Q: What does GGA-PBE give for the (100) surface of HfGeO4 [Cmmm] (6.6 Å film)?
A: The mean distance to the nearest neighbour is 1.898 Å, the distance between the film's outermost nuclei is 6.300 Å and the shortest distance between two atoms is 1.775 Å.

Q: What does GGA-PBE give for a (11-20) film of SrGe$_{2}$ (about 8 Å thick, with lanthanum in place of the outermost strontium)?
A: The mean distance to the nearest neighbour is 2.777 Å, the height between the outermost atoms is 6.671 Å and the distance from a replaced site to the nearest atom of the rest of the film is 3.168 Å.